The vacancy–yttrium complex (VAl–YAl) in wurtzite AlN (net spin 2 μB at charge -1 and 1 μB at charge -2, in a metastable form at charge -2) was studied in hybrid DFT (HSE06), where its (2-/1-) defect level above the top of the valence band equals 2.43 eV and its (2-/1-) defect level below the bottom of the conduction band equals 3.16 eV.

Within DD-RSH-CAM, zirconium-site silver (AgZr) in tetragonal ZrO2 (remark: less sure for a partly filled d or f shell; a charge may not be stable) is found to have a (1-/0) defect level above the top of the valence band of 1.85 eV, a (1-/0) defect level below the bottom of the conduction band of 4.81 eV, a (2-/1-) defect level above the top of the valence band of 2.03 eV and a (2-/1-) defect level below the bottom of the conduction band of 4.63 eV.

H on Se's site in alpha-GeSe [Pnma] was studied in G₀W₀@r2SCAN + r2SCAN+rVV10 relaxation energies (remark: not converged with the cell's size; not checked against measurements), where its (1-/1+) defect level above the top of the valence band equals 0.85 eV.

Within r2SCAN+rVV10 + SOC, free-standing TiS3 monolayer with Re at the Ti site (remark: a shallow level, mostly set by the cell's size; depends on the cell's size; such values missed their lab check) is found to have a (0/1+) defect level above the top of the valence band of 0.27 eV, a (0/1+) defect level below the bottom of the conduction band of 0.25 eV and a vacuum-referenced (+1/0) charge transition level of -5.31 eV.

Within hybrid DFT (HSE06), a vacancy of Sn in free-standing monolayer SnS (puckered) (remark: one charge is never the lowest in HSE06 (negative U); such values missed their lab check) is found to have a (0/1+) defect level above the top of the valence band of 0.13 eV, a (0/1+) defect level below the bottom of the conduction band of 2.11 eV, a vacuum-referenced (+1/0) charge transition level of -5.08 eV, a (1-/0) defect level above the top of the valence band of 1.37 eV, a (1-/0) defect level below the bottom of the conduction band of 0.86 eV and a vacuum-referenced (0/-1) charge transition level of -3.84 eV.

Within hybrid DFT (HSE06), silicon-site zinc (ZnSi) in alpha-quartz SiO2 [P3221] (net spin 0 μB at charge 0 and 1 μB at charge -1) is found to have a (1-/0) defect level above the top of the valence band of 2.28 eV and a (1-/0) defect level below the bottom of the conduction band of 5.55 eV.

Carbon-site hafnium (HfC) in 4H-SiC (on the 2b site with 4 Si neighbours at a mean 1.88 Å) was studied in DD-RSH-CAM (remark: spin-orbit coupling matters here, and is left out; less sure for a partly filled d or f shell), where its (1-/0) defect level above the top of the valence band equals 3.05 eV and its (1-/0) defect level below the bottom of the conduction band equals 0.29 eV.

Within DFT (r2SCAN), interstitial O in amorphous In-Ga-Zn oxide (In:Ga:Zn = 1:1:2) (mean over sites) (remark: a learned potential made the glass; not checked against measurements, and a related check on crystals missed) is found to have a (2-/0) defect level above the top of the valence band of 0.50 eV.

Within hybrid DFT (HSE06), oxygen-site boron (BO) in trigonal YOF (remark: the host's gap may be too narrow) is found to have a (3-/2-) defect level above the top of the valence band of 5.74 eV and a (3-/2-) defect level below the bottom of the conduction band of 0.89 eV.

Within r2SCAN+rVV10 with HSE06 band edges, an oxygen interstitial defect (O_i) in tellurantimony (Sb2Te3) (remark: an unsure finite-size correction; a lower state may be missing; spin-orbit coupling matters here, and is left out; this method missed its lab check) is found to have a (2-/0) defect level above the top of the valence band of 0.04 eV and a (2-/0) defect level below the bottom of the conduction band of 0.39 eV.

Ta_W point defect in suspended monolayer 2H-WSe2 was studied in r2SCAN+rVV10 (remark: depends on the cell's size; such values missed their lab check), where its (1-/0) defect level above the top of the valence band equals 0.45 eV, its (1-/0) defect level below the bottom of the conduction band equals 1.25 eV and its vacuum-referenced (0/-1) charge transition level equals -4.89 eV.

Sn_W point defect in suspended monolayer 2H-WS2 was studied in r2SCAN+rVV10 (remark: such values missed their lab check), where its (0/1+) defect level above the top of the valence band equals 0.15 eV, its (0/1+) defect level below the bottom of the conduction band equals 1.82 eV, its vacuum-referenced (+1/0) charge transition level equals -5.80 eV, its (1-/0) defect level above the top of the valence band equals 1.08 eV, its (1-/0) defect level below the bottom of the conduction band equals 0.89 eV and its vacuum-referenced (0/-1) charge transition level equals -4.87 eV.